Computed values

## Ge₂N₂O [Cmc2₁], +2% uniaxial deformation along [010]
HSE06@PBE results
calculated band-gap energy: 4.1 eV

## AgLaSe₈W₂ [I4̄]
DFT-PBE results
remark: doubtful: the gap is so narrow that the bands may be crossed or inverted
calculated band-gap energy: 0.1 eV

## Y2Se3 [R-3m]
PBE0@PBE results
calculated band-gap energy: 3.1 eV

## HgSSeZn [R3m], +2% uniaxial deformation along [112̄0]
DFT-PBEsol results
remark: doubtful: the gap is so narrow that the bands may be crossed or inverted
calculated band-gap energy: 0.1 eV